Calculated properties

When tetragonal hafnium oxide (HfO₂) [#137] is calculated with MS2 (remark: doubtful: it includes the strain energy of another functional's geometry), the energy difference ΔE with respect to the fluorite structure is -33.80 meV atom⁻¹.
When rutile-type ZrO2 [P42/mnm] is calculated with DFT-PBE, the energy difference ΔE with respect to the fluorite structure is -22.06 meV atom⁻¹.